| Compound | Case | Method | Remark | Result |
|---|---|---|---|---|
| bond scission of adsorbed CF3 that gives CF2* and F* on iridium (111) | - | RPBE//rev-vdW-DF2 | - | energy barrier for the surface reaction from the adsorbed initial state 0.42 eV |
| bond scission of adsorbed CH3NC(CH)O that gives CH3NC(C)O* and H* on ruthenium (10-11) | - | r2SCAN+rVV10//rev-vdW-DF2 | the same calculation in rev-vdW-DF2 missed its lab check | energy barrier for the surface reaction from the adsorbed initial state 0.50 eV |
| NH2* → NH* + H* step on an Rh(111) surface pre-dosed with 6.0 NH per nm² | 1.01 nm² cell | optB88-vdW//rev-vdW-DF2 | the same calculation in rev-vdW-DF2 missed its lab check on clean surfaces' barriers | energy barrier for the surface reaction from the adsorbed initial state 1.39 eV; reverse barrier height, Eb,rev, from products at infinite separation on the surface 1.26 eV; transition-state energy relative to that on the clean surface, both referenced to the gas phase 0.87 eV |
| bond scission of adsorbed SiHI that gives SiH* and I* on molybdenum (321) | - | RPBE//rev-vdW-DF2 | the saddle is mainly another motion than the bond's breaking | energy barrier for the surface reaction from the adsorbed initial state 0.28 eV |